Compound; Symmetry; Functional; Result
Ba₄AlSn₃; No. 25; r²SCAN; "rigidity modulus 18.0 GPa; Young's modulus of elasticity 44.7 GPa; Poisson's ratio 0.24; ρ 4.89 g/cm3; bulk modulus −V(∂P/∂V) 28.9 GPa; universal elastic anisotropy index 0.51"
BaPt₂ZnSn; No. 119; r²SCAN; "interband contribution to ε_2 at 0.5 eV 35; interband contribution to ε_2 at 0.75 eV 44; interband contribution to ε_2 at 1 eV 29; interband contribution to ε_2 at 1.25 eV 20; interband contribution to ε_2 at 1.5 eV 16; interband contribution to ε_2 at 2 eV 11"
CaNiVO(PO₄)₂; No. 62; r2SCAN+U; "C11 206 GPa; C12 93.4 GPa; C13 56.8 GPa; C22 247 GPa; C23 27.5 GPa; C33 113 GPa"
GdPt2Sn; P63/mmc; r²SCAN; "5d orbital population per Gd atom (occupied states) 2.1; centroid of the occupied Gd 5d PDOS (E_F = 0) -2.92 eV; 4f orbital population per Gd atom (occupied states) 7.1; centroid of the occupied Gd 4f PDOS (E_F = 0) -5.03 eV; 5d orbital population per Pt atom (occupied states) 9.0; centroid of the occupied Pt 5d PDOS (E_F = 0) -3.36 eV"
Ca₂Pt₂InGe₃; No. 8; r²SCAN; "mean Bader charge on calcium atoms 1.39 e; mean Bader charge on platinum atoms -1.32 e; mean Bader charge on indium atoms 0.20 e; mean Bader charge on germanium atoms -0.11 e"
Ba₂(O₂)F₂; No. 12; r²SCAN; "⟨V_Bader⟩(Ba) 23.5 Å3; ⟨V_Bader⟩(O) 13.9 Å3; ⟨V_Bader⟩(F) 15.9 Å3"
TiCrGaC; No. 187; r²SCAN; "CIELAB lightness 77; CIELAB a* (+ red, − green) -1; CIELAB b* (+ yellow, − blue) 6; CIELAB chroma C* 6"
Mn₅OF₁₁; No. 1; r2SCAN+U; m_e* 3.50 m_0
VTeSe₄; No. 12; r2SCAN+rVV10; "ρ × λ (worst axis) 259 ×10⁻¹⁶ Ω m²; spin polarisation of the current 24 %"
LiBaYS₃; No. 63; HSE06; theoretical energy gap 2.77 eV
Ba₃Sr₂Pt₂; No. 12; r²SCAN; "width of the hyperbolic frequency range 0.00 eV; absorptive part ε_2 of the interband dielectric function averaged from 800 to 2500 nm 29"
Hf₄AuSi₄; No. 12; r²SCAN; "hafnium 5d density of states at the Fermi energy per eV per hafnium atom 0.60; gold 5d density of states at the Fermi energy per eV per gold atom 0.14; silicon 3p density of states at the Fermi energy per eV per silicon atom 0.11"
PrNi₄B; No. 191; r²SCAN; "praseodymium 5d density of states at the Fermi energy per eV per praseodymium atom 0.35; nickel 3d density of states at the Fermi energy per eV per nickel atom 0.34; boron 2p density of states at the Fermi energy per eV per boron atom 0.20"
C₁₆H₁₈O₆; No. 2; r2SCAN+rVV10; "ratio of bulk modulus to shear modulus 2.64; longitudinal elastic wave velocity (v_l) 3.71 km s⁻¹; transverse speed of sound 1.86 km s⁻¹; average sound speed v_avg 2.09 km s⁻¹; Debye temperature 304 K; minimum phonon thermal conductivity 0.99 W/m·K"
Ba₂MgAg₆In; No. 12; r²SCAN; "barium 5d density of states at the Fermi energy per eV per barium atom 0.81; silver 4d density of states at the Fermi energy per eV per silver atom 0.044; indium 5s density of states at the Fermi energy per eV per indium atom 0.071; indium 5p density of states at the Fermi energy per eV per indium atom 0.71"
MgCoPt₂; No. 123; r²SCAN; total magnetic moment per atom 0.62 μ_B/atom
NiPdSn; No. 11; r²SCAN; "unsigned quadrupole coupling constant (QCC) of Pd 108 MHz; max. NQR freq. (Pd) 31.6 MHz; zz component of the Sn electric-field-gradient tensor in its principal axis system -6.54 ×10²¹ V/m²; asymmetry parameter η of the Sn EFG tensor 0.40"
Zr2TiAgO; P4/mmm; r²SCAN; "intraband plasma frequency 3.26 eV; r.m.s. Fermi speed 3.34 ×10⁵ m/s; product of electrical resistivity ρ and carrier mean free path λ 16.6 ×10⁻¹⁶ Ω m²; minimum plasma frequency 2.52 eV; largest intraband plasma frequency 3.57 eV; ρλ along the most favorable axis 14.5 ×10⁻¹⁶ Ω m²"
Ba2ScIrO6; Fm-3m; r²SCAN; max. NQR freq. (O) 1.49 MHz
La₆Mg₂N; No. 225; r²SCAN; "absorption cross section per unit volume of a small sphere in water from 400 to 700 nm 28 μm²/μm³; absorption cross section per unit volume of a small sphere in water from 700 to 1350 nm 5.5 μm²/μm³"
YP₃O₉; No. 20; r²SCAN; bulk modulus K 82 GPa
Th₂PbC; No. 166; r²SCAN; "reflectance at 450 nm 45 %; reflectance at 550 nm 51 %; reflectance at 633 nm 54 %; reflectance at 650 nm 54 %"
double perovskite Cs₂NaYBr₆; -; r2SCAN+rVV10 shifted to the HSE06 gap; "static refractive index n(0) 1.75; electronic dielectric constant 3.08; n at 589 nm 1.79; V_d 33; lowest photon energy with direct absorption coefficient α_dir ≥ 1 μm⁻¹ 5.61 eV; theoretical blueshift of the absorption onset from the bandgap 0.16 eV"
In₄Sn₃; No. 11; r²SCAN; "shortest In–In bond length 3.02 angstrom; closest In–Sn contact distance 3.02 angstrom; shortest Sn–Sn bond length 3.02 angstrom"
Ba₂PdIn₇; No. 115; r²SCAN; "real part ε_1 of the complex permittivity for 633 nm light -5.9; ε_2 at 633 nm 22"
Hf₂AuAl; No. 123; r²SCAN; "unsigned quadrupole coupling constant (QCC) of Al 9.49 MHz; max. NQR freq. (Al) 2.85 MHz"
Li3ScBr4Cl2; C2; r²SCAN; "unsigned quadrupole coupling constant (QCC) of Cl 5.94 MHz; max. NQR freq. (Cl) 3.30 MHz"
KGdCoO₃; No. 63; r2SCAN+U; "valence band effective density of states N_v at room temperature 1.2e+20 cm⁻³; energy separation to the next valence band of the same spin 0.24 eV; absolute energy difference between the majority- and minority-spin VBMs 0.56 eV"
Sn₄GeS₆; No. 9; r2SCAN+rVV10 shifted to the HSE06 gap; "static refractive index n(0) 2.84; electronic dielectric constant 8.08; n at 589 nm 3.36; Δn(λ → ∞) 0.246; refractive-index anisotropy at 589 nm 0.567; lowest photon energy with direct absorption coefficient α_dir ≥ 1 μm⁻¹ 1.91 eV"
CaAcReO₆; No. 149; r2SCAN shifted to the HSE06 gap; "lowest photon energy with direct absorption coefficient α_dir ≥ 1 μm⁻¹ 3.64 eV; theoretical blueshift of the absorption onset from the bandgap 0.25 eV; lowest photon energy with direct absorption coefficient α_dir ≥ 10 μm⁻¹ 3.89 eV; direct optical absorption coefficient α at λ = 589 nm 0.00 per μm; theoretical maximum power conversion efficiency of a 0.5 μm thick solar cell from direct absorption 0.8 %"
Hf₆RhGa₂; No. 189; r²SCAN; "real part ε_1 of the complex permittivity for 633 nm light 4.1; ε_2 at 633 nm 19"
Rb2GdIrO6; Fm-3m; r²SCAN; "reflectance at 450 nm 53 %; reflectance at 550 nm 37 %; reflectance at 633 nm 35 %; reflectance at 650 nm 34 %"